Relaxed structures from a DFT study of an O vacancy near the interface of amorphous SiO2 on β-Ga2O3(-201)

They can include metastable forms and reference structures, such as a clean host or a free molecule. Learned potentials proposed many of the starting structures, and made any amorphous part.

A reaction's end (Ga60HO155Si33, net moment 1 μB), relaxed in HSE06:
249
Lattice="10.5862 0 0 0.3246 10.5813 0 0 0 27.0751" pbc="T T T"
Ga 4.083 6.861 0.317
Ga 7.976 0.614 0.367
Ga 10.248 2.912 0.665
Ga 1.737 4.789 0.694
O 9.763 1.131 0.831
O 3.49 5.191 0.843
O 5.804 7.202 0.917
O 8.028 9.425 0.916
O 1.419 3.047 1.103
O 8.942 6.545 1.063
O 2.042 0.344 1.215
Ga 6.361 8.863 1.341
O 10.729 8.9 1.275
O 6.93 1.664 1.411
O 3.02 8.028 1.391
O 4.107 2.404 1.49
O 6.283 4.498 1.473
O 5.124 10.137 1.541
O 9.06 3.88 1.597
O 0.816 6.006 1.689
Ga 4.544 4.115 2.219
Ga 0.139 0.103 2.278
Ga 5.309 1.239 2.344
Ga 7.428 3.254 2.31
Ga 6.573 6.126 2.337
Ga 9.017 8.495 2.298
Ga 2.463 2.123 2.408
Ga 1.469 7.569 2.436
Ga 3.511 9.634 2.425
Ga 9.678 5.489 2.549
O 7.187 8.028 2.985
O 0.77 1.558 3.297
O 1.696 9.337 3.333
O 9.517 10.086 3.269
O 2.962 3.709 3.392
O 5.062 5.706 3.382
O 10.027 7.312 3.425
O 3.466 0.77 3.465
O 5.776 2.894 3.465
O 7.943 5.348 3.461
O 6.36 0.123 3.643
O 8.524 2.299 3.662
O 10.713 4.404 3.736
O 4.529 8.561 3.68
O 2.313 6.556 3.79
Ga 8.025 0.63 4.18
Ga 10.218 2.709 4.204
Ga 1.836 4.842 4.242
Ga 4.036 6.896 4.267
Ga 6.182 9.073 4.266
Ga 1.552 9.44 5.232
Ga 3.421 0.954 5.312
Ga 5.606 3.095 5.275
Ga 7.783 5.243 5.304
Ga 9.945 7.338 5.295
O 3.227 9.856 5.846
O 5.106 1.421 5.875
O 7.295 3.569 5.867
O 9.474 5.667 5.892
O 1.039 7.788 5.853
O 0.069 0.056 6.02
O 6.596 6.433 6.035
O 8.742 8.529 6.004
O 7.903 0.733 6.055
O 2.274 2.161 6.092
O 10.107 2.829 6.075
O 4.455 4.27 6.091
O 1.693 4.932 6.103
O 3.862 7.044 6.108
O 6.029 9.181 6.087
Ga 9.404 10.06 7.037
Ga 6.108 0.382 7.131
Ga 0.712 1.581 7.085
Ga 8.314 2.48 7.079
Ga 2.91 3.689 7.123
Ga 10.522 4.565 7.111
Ga 5.067 5.809 7.104
Ga 2.097 6.686 7.086
Ga 7.214 7.943 7.105
Ga 4.247 8.821 7.122
O 9.513 1.245 8.09
O 3.29 5.436 8.122
O 0.549 6.106 8.119
O 5.461 7.572 8.095
O 2.694 8.224 8.102
O 7.628 9.701 8.082
O 4.864 10.38 8.11
O 6.786 1.901 8.165
O 1.118 3.339 8.161
O 8.963 3.973 8.162
O 10.427 8.976 8.25
O 1.717 0.512 8.325
O 6.117 4.745 8.326
O 8.268 6.84 8.296
O 3.94 2.637 8.384
Ga 9.959 7.303 8.828
Ga 7.796 5.172 8.909
Ga 1.529 9.416 8.854
Ga 3.393 0.97 8.971
Ga 5.617 3.09 8.97
Ga 9.383 1.358 9.933
Ga 0.985 3.447 10.038
Ga 3.156 5.547 9.976
Ga 5.301 7.691 9.956
Ga 7.464 9.836 9.952
O 7.023 8.111 10.402
O 9.185 10.268 10.401
O 4.849 5.991 10.47
O 0.446 1.794 10.58
O 2.664 3.9 10.612
O 9.857 7.331 10.681
O 4.221 8.938 10.683
O 1.348 9.442 10.688
O 6.018 0.38 10.826
O 3.183 1.165 10.785
O 5.663 3.262 10.828
O 7.7 5.222 10.783
O 2.059 6.79 10.765
O 10.393 4.596 10.934
O 8.354 2.303 11.267
Ga 8.014 7.062 11.604
Ga 10.257 9.197 11.604
Ga 0.525 6.205 11.69
Ga 2.729 8.392 11.735
Ga 5.77 4.948 11.798
Ga 1.526 0.722 11.899
Ga 6.463 1.856 11.971
Ga 3.58 2.82 12.012
Ga 8.804 4.159 11.988
Ga 4.7 10.471 11.952
O 8.679 8.677 12.45
O 10.417 0.191 12.638
O 6.411 6.492 12.623
O 2.974 10.025 12.678
O 4.801 1.609 12.774
O 4.234 4.442 12.832
O 0.742 7.897 12.83
Ga 9.162 1.433 12.928
O 1.967 2.327 12.919
O 9.023 5.988 12.936
O 1.459 5.18 13.006
O 3.693 7.304 12.99
O 7.057 3.717 13.175
O 5.734 9.392 13.181
O 9.732 3.123 13.341
O 7.524 0.767 13.352
Ga 7.51 9.537 13.531
Ga 3.13 5.711 13.581
Ga 0.886 3.561 13.724
Ga 5.424 7.652 13.705
Si 8.476 6.615 14.41
Si 0.616 7.922 14.462
O 7.432 7.872 14.515
Si 7.077 3.912 14.827
O 1.717 6.876 15.037
O 9.83 7.277 15.035
O 0.915 9.416 14.967
O 7.905 5.283 15.163
O 0.806 4.203 15.434
O 4.868 7.231 15.383
O 5.589 4.086 15.46
O 9.356 0.522 15.649
O 7.703 2.598 15.566
O 3.182 5.168 15.674
Si 1.546 5.517 15.94
Si 0.573 10.526 16.082
O 1.266 1.209 16.23
O 3.45 2.75 16.304
Si 8.15 1.31 16.43
Si 4.277 4.129 16.372
Si 4.896 8.015 16.746
O 6.916 0.329 16.832
O 3.938 9.346 16.823
O 6.423 8.467 17.11
Si 2.301 2.039 17.189
O 0.92 6 17.319
O 0.568 9.703 17.453
O 8.834 1.72 17.833
O 4.575 4.576 17.906
O 4.304 7.131 17.987
Si 6.799 9.784 17.953
O 3.109 1.053 18.148
O 1.625 3.121 18.194
O 8.002 4.092 18.298
Si 3.86 10.104 18.261
Si 0.219 6.313 18.741
Si 4.905 5.899 18.82
O 9.18 6.342 18.772
O 5.415 10.113 18.788
O 6.501 6.146 18.919
Si 1.024 9.286 18.939
Si 8.215 2.651 18.991
O 8.049 9.51 18.956
O 2.621 9.486 19.134
Si 7.909 5.435 19.191
O 0.734 7.737 19.232
O 6.763 2.097 19.522
Si 0.769 3.535 19.53
O 0.755 5.154 19.717
O 10.565 10.127 19.868
H 9.12 2.645 20.139
Si 9.004 9.796 20.239
O 4.268 5.861 20.307
O 7.92 4.934 20.73
O 8.039 0.445 21.044
Si 6.799 1.47 21.033
O 1.315 3.037 20.965
O 9.067 8.553 21.275
O 5.421 0.705 21.359
O 3.242 10.155 21.746
Si 4.335 5.54 21.911
O 3.449 2.205 22.031
O 7.205 2.661 22.048
Si 7.235 4.28 22.053
O 5.682 4.687 22.147
Si 4.026 0.725 22.167
Si 2.27 3.27 22.249
O 2.987 4.716 22.287
O 0.808 8.702 22.565
Si 9.744 8.603 22.752
Si 2.087 9.682 22.841
O 4.436 6.813 22.91
O 1.124 0.505 23.278
O 8.166 4.807 23.253
O 9.215 7.276 23.515
O 9.205 9.95 23.496
O 1.423 3.017 23.633
O 4.359 0.529 23.734
Si 8.19 6.164 24.138
O 2.976 9.113 24.058
O 6.659 6.603 24.246
Si 0.888 1.662 24.352
Si 5.156 7.161 24.354
O 5.47 8.754 24.552
Si 4.313 9.846 24.649
O 9.898 1.555 24.708
Si 8.947 0.216 24.873
O 7.645 0.728 25.648
O 8.662 5.804 25.621
O 4.24 6.708 25.587
O 1.66 1.393 25.767
O 9.861 9.685 25.912
O 4.034 10.385 26.149
O 10.764 7.232 26.305
O 1.734 9.375 26.339
Si 2.216 0.149 26.666
O 10.676 4.645 26.719
Si 0.309 8.777 26.702
Si 9.743 6.041 26.774

A reaction's end (Ga60O155Si33), relaxed in HSE06:
248
Lattice="10.5862 0 0 0.3246 10.5813 0 0 0 27.0751" pbc="T T T"
Ga 4.112 6.874 0.309
Ga 8.007 0.61 0.375
Ga 10.268 2.917 0.668
Ga 1.76 4.794 0.687
O 9.786 1.137 0.846
O 3.515 5.197 0.815
O 5.832 7.2 0.924
O 8.058 9.418 0.911
O 1.443 3.047 1.085
O 8.973 6.559 1.072
O 2.1 0.342 1.189
Ga 6.388 8.862 1.347
O 10.778 8.902 1.278
O 6.952 1.66 1.411
O 3.049 8.02 1.403
O 4.132 2.405 1.483
O 6.301 4.496 1.476
O 5.147 10.134 1.532
O 9.076 3.884 1.599
O 0.84 6 1.699
Ga 4.561 4.116 2.212
Ga 0.154 0.097 2.282
Ga 5.328 1.237 2.341
Ga 7.445 3.251 2.312
Ga 6.587 6.125 2.344
Ga 9.042 8.48 2.288
Ga 2.484 2.118 2.389
Ga 1.493 7.567 2.44
Ga 3.533 9.635 2.421
Ga 9.697 5.486 2.555
O 7.208 8.027 2.99
O 0.792 1.555 3.288
O 1.714 9.339 3.335
O 9.532 10.076 3.266
O 2.974 3.711 3.376
O 5.073 5.704 3.383
O 10.044 7.306 3.429
O 3.483 0.769 3.46
O 5.791 2.889 3.465
O 7.957 5.345 3.465
O 6.375 0.118 3.642
O 8.541 2.29 3.662
O 0.141 4.395 3.74
O 4.547 8.561 3.683
O 2.326 6.554 3.799
Ga 8.041 0.621 4.18
Ga 10.236 2.7 4.204
Ga 1.851 4.837 4.241
Ga 4.05 6.897 4.27
Ga 6.199 9.069 4.271
Ga 1.552 9.43 5.234
Ga 3.421 0.944 5.308
Ga 5.607 3.083 5.275
Ga 7.783 5.234 5.307
Ga 9.944 7.33 5.298
O 3.228 9.847 5.848
O 5.104 1.41 5.876
O 7.294 3.559 5.868
O 9.474 5.657 5.895
O 1.038 7.78 5.857
O 0.065 0.043 6.022
O 6.592 6.42 6.038
O 8.736 8.516 6.009
O 7.903 0.721 6.056
O 2.27 2.146 6.092
O 10.107 2.815 6.075
O 4.451 4.256 6.091
O 1.693 4.919 6.103
O 3.861 7.034 6.112
O 6.027 9.171 6.091
Ga 9.397 10.047 7.043
Ga 6.1 0.368 7.135
Ga 0.707 1.567 7.088
Ga 8.309 2.466 7.08
Ga 2.905 3.675 7.123
Ga 10.517 4.551 7.111
Ga 5.061 5.796 7.106
Ga 2.091 6.674 7.088
Ga 7.206 7.931 7.112
Ga 4.239 8.809 7.126
O 9.502 1.228 8.093
O 3.28 5.42 8.123
O 0.541 6.093 8.122
O 5.451 7.558 8.099
O 2.686 8.211 8.106
O 7.617 9.688 8.089
O 4.855 10.367 8.116
O 6.778 1.889 8.167
O 1.108 3.322 8.162
O 8.956 3.96 8.163
O 1.705 0.494 8.329
O 6.105 4.728 8.328
O 8.255 6.823 8.3
O 10.415 8.959 8.257
O 3.928 2.621 8.388
Ga 9.945 7.285 8.833
Ga 7.783 5.155 8.912
Ga 1.517 9.397 8.863
Ga 3.38 0.955 8.977
Ga 5.606 3.072 8.975
Ga 9.357 1.337 9.936
Ga 0.959 3.424 10.039
Ga 3.134 5.524 9.977
Ga 5.278 7.671 9.96
Ga 7.433 9.822 9.959
O 6.998 8.093 10.409
O 9.157 10.248 10.41
O 4.824 5.971 10.472
O 0.42 1.772 10.583
O 2.635 3.881 10.616
O 9.829 7.302 10.687
O 4.195 8.915 10.69
O 1.321 9.411 10.697
O 5.986 0.369 10.831
O 3.15 1.145 10.791
O 5.634 3.244 10.831
O 7.672 5.199 10.786
O 2.04 6.767 10.773
O 10.369 4.574 10.938
O 8.326 2.289 11.267
Ga 7.981 7.036 11.611
Ga 10.226 9.169 11.611
Ga 0.506 6.181 11.69
Ga 2.706 8.368 11.744
Ga 5.734 4.925 11.806
Ga 1.492 0.7 11.911
Ga 6.423 1.846 11.991
Ga 3.54 2.799 12.019
Ga 8.778 4.136 11.986
Ga 4.669 10.453 11.956
O 8.65 8.647 12.461
O 10.382 0.17 12.639
O 6.368 6.472 12.63
O 2.943 10.002 12.684
O 4.757 1.588 12.783
O 4.196 4.42 12.835
O 0.685 7.85 12.838
Ga 9.123 1.409 12.921
O 1.927 2.309 12.93
O 1.421 5.158 13.022
O 8.953 5.938 12.951
O 3.651 7.282 13.016
O 6.974 3.658 13.195
O 5.702 9.374 13.182
O 7.486 0.744 13.345
O 9.689 3.099 13.346
Ga 7.48 9.514 13.532
Ga 3.094 5.681 13.595
Ga 0.841 3.54 13.738
Ga 5.386 7.639 13.72
Si 8.389 6.562 14.42
O 7.381 7.85 14.521
Si 0.531 7.869 14.468
Si 6.972 3.849 14.848
O 9.759 7.195 15.046
O 0.812 9.37 14.954
O 1.646 6.863 15.071
O 7.758 5.251 15.167
O 0.735 4.188 15.448
O 4.843 7.259 15.412
O 5.472 3.937 15.504
O 7.663 2.566 15.583
O 3.129 5.154 15.643
O 9.218 0.386 15.671
Si 1.487 5.496 15.952
Si 0.447 10.421 16.116
O 1.128 1.107 16.302
O 3.179 2.796 16.438
Si 4.15 4.079 16.402
Si 8.126 1.308 16.482
Si 4.869 8.053 16.769
O 3.9 9.376 16.849
O 6.868 0.432 17.018
O 6.385 8.539 17.151
Si 2.076 1.988 17.305
O 0.92 5.933 17.375
O 0.474 9.525 17.449
O 9.018 1.746 17.753
O 4.458 4.569 17.917
O 4.283 7.149 17.997
Si 6.729 9.826 18.053
O 3.002 1.054 18.215
O 8.228 4.157 18.22
O 1.225 2.899 18.342
Si 3.783 10.109 18.298
Si 10.711 6.273 18.747
O 9.096 6.501 18.715
Si 4.864 5.889 18.798
O 6.468 6.058 18.816
Si 8.713 2.785 18.949
Si 0.967 9.184 18.947
O 5.326 10.133 18.86
Si 7.916 5.463 19.121
O 2.551 9.441 19.136
O 7.945 9.531 19.088
O 0.75 7.633 19.309
O 7.327 2.242 19.651
Si 0.369 3.388 19.655
O 0.388 5.014 19.704
O 10.522 10.073 19.848
O 4.285 5.883 20.305
Si 8.982 9.772 20.311
O 7.925 4.949 20.664
Si 7.006 1.569 21.097
O 1.076 3.03 21.067
O 8.114 0.414 21.2
O 5.513 0.955 21.265
O 9.091 8.519 21.328
O 3.339 10.221 21.674
O 3.38 2.248 21.896
Si 4.341 5.529 21.899
Si 7.281 4.347 22.037
Si 4.101 0.834 22.067
O 5.702 4.676 22.119
O 7.355 2.733 22.156
Si 2.202 3.293 22.211
O 2.958 4.728 22.213
O 0.887 8.76 22.508
Si 9.835 8.623 22.771
Si 2.159 9.764 22.761
O 4.458 6.79 22.913
O 1.172 0.581 23.194
O 8.222 4.93 23.198
O 9.3 9.961 23.522
O 4.436 0.621 23.639
O 9.334 7.317 23.584
O 1.48 3.058 23.668
O 3.027 9.218 23.999
Si 8.246 6.235 24.146
O 6.716 6.685 24.233
Si 0.938 1.681 24.335
Si 5.199 7.218 24.325
O 5.511 8.82 24.437
Si 4.381 9.937 24.564
O 9.952 1.577 24.706
Si 9.018 0.233 24.89
O 8.679 5.826 25.63
O 4.3 6.797 25.579
O 7.702 0.727 25.652
O 1.704 1.363 25.739
O 9.954 9.723 25.938
O 4.111 10.433 26.083
O 10.801 7.238 26.314
O 1.829 9.337 26.34
Si 2.288 0.137 26.639
O 10.692 4.655 26.722
Si 0.385 8.78 26.707
Si 9.769 6.054 26.779
